{"formula": "tantalum molybdenum boride (TaMoB)", "case": "(001)-oriented slab, about 8 Å thick, orientation given in the ordered crystal's axes, with nickel in place of the outermost molybdenum", "xc": "PBEsol", "vacuum work function [eV]": 4.5}
{"formula": "WMoS2Se2", "sg": "P2/m", "case": "sheet, 1 layer", "xc": "r²SCAN+D3(BJ)", "remark": "doubtful", "CBM depth below vacuum [eV]": 4.4}